First-principles data

Task: estimate the ωB97M-V/SMD//B3LYP-D4 with no outer waters result for the reaction [Cu(H<sub>2</sub>O)<sub>4</sub>]⁺ + CHN<sub>4</sub>⁻ ⇌ [Cu(CHN<sub>4</sub>)(H<sub>2</sub>O)<sub>2</sub>] + 2 H<sub>2</sub>O in aqueous solution (ligand, in any protonation state: tetrazolate) (remark: this method missed its lab check; the method's mean absolute error on like measurements is 8.1 log units; a structure keeps a stray imaginary mode).
Answer: log10 of the association constant at 25 °C 8.5 and ΔG°_rxn(25 °C) -48.8 kJ mol⁻¹

Q: What does r²SCAN+rVV10 give for cation-deficient wurtzite Al<sub>0.75</sub>Sc<sub>0.25</sub>N with 2.08% of cation sites vacant to compensate Zr on 6.25% of cation sites ((0001) film, 0% epitaxial strain, one Al<sub>32</sub>Sc<sub>12</sub>Zr<sub>3</sub>N<sub>48</sub> SQS supercell) (remark: this method missed its lab check)?
A: The ε<sub>∞</sub>,⊥ is 5.04 and the ε<sub>∞</sub>,∥ is 5.32.

Task: estimate the ωB97M-V/SMD//B3LYP-D4 result for the aqueous cleavage of the Si-O bond of Si(CH3)2-O in the ring Si(CH3)2O(SiH2O)2 (a cluster model of a low-k organosilicate) by acid hydrolysis with H3O⁺ (explicit solvation by 3 extra waters, 1 molar etchant, direct channel, not via an adduct) (remark: this method missed its lab check; probably too high, as the hydronium must stay beside the bond).
Answer: contribution of the gas-phase electronic energy to Δ‡G at T = 25 °C 7.8 kJ mol⁻¹, continuum solvation term of the activation Gibbs energy ΔG‡ at 25 °C 29.8 kJ mol⁻¹, ZPE correction to the activation free energy at 25 °C 5.8 kJ mol⁻¹, thermal enthalpy component of the free energy barrier at 25 °C -2.7 kJ mol⁻¹ and contribution of the entropy of activation to ΔG‡ at 25 °C (−TΔS‡) 59.6 kJ mol⁻¹

Q: What does r²SCAN-D4//ωB97X-D3(BJ) give for the gas-phase reaction CH3C(O)OH + cyclo[NHSiH2NHSiH2] → CH3C(O)OSiH2NHSiH2NH2 (second reactant: a molecular model of a silazane ring of two Si; surface modeled: silicon nitride) (remark: not checked against measurements; a structure keeps a stray imaginary mode)?
A: The enthalpy change of the reaction at 298 K is -141.8 kJ mol⁻¹.

Q: What does RPBE on rescaled rev-vdW-DF2 geometries give for Si in place of one Rh atom 0.5 Å below the Si-terminated MnP-type RhSi(011) surface (axes b < a < c, Si relaxes off the site) (remark: the same calculation in rev-vdW-DF2 missed its lab check on pure metals)?
A: The energy to replace one rhodium atom with silicon using the elemental solids as reservoirs is 1.96 eV.

Q: What does HSE06-D3(BJ) on r²SCAN+rVV10 geometries give for a nanosheet of WS<sub>2</sub> with 5 layers arranged as AbA BcB AbA BaB AcA (sites labeled bottom to top, uppercase for anions and lowercase for cations) (remark: not checked against measurements)?
A: The potential step ΔV (upper minus lower vacuum) is -47.4 mV and the out-of-plane dipole moment per unit area P_2D (positive upward) is -0.420 pC/m.

Task: estimate the r²SCAN on r²SCAN+rVV10 geometries result for an O atom (in HO2; bonded to O, and to Zn of the surface; accepting an H bond from O) of reacted H2O2 (split into HO2 (on Zn) and H (on O)) on bare amorphous InGaZnO4 (coverage 0.86 per nm²) (remark: one small patch, and a learned potential made the glass; other products may be lower).
Answer: initial-state Bader charge of O (no core hole) -0.61 e

Q: What does r²SCAN+rVV10 give for the reaction Hf(NMe2)4 → C8H23HfN4* + H* (by C-H scission; Hf(NMe2)4 = tetrakis(dimethylamido)hafnium) at a full inhibitor layer of butylamine (bound by BuNH2 → C4H10N* + ½ H2; 2.5 per nm²), less one molecule per cell, on bare Ru(0001) (1.57 nm² cell) (remark: not checked against measurements)?
A: The apparent activation energy relative to the separated reactants is -1.51 eV, the activation energy E<sub>a</sub> referenced to the adsorbed state is 0.39 eV, the TS energy on the inhibited surface relative to that on the uninhibited surface, each at its best site is 2.07 eV and the final-state energy with products adsorbed, relative to reactants at infinite separation is -2.52 eV.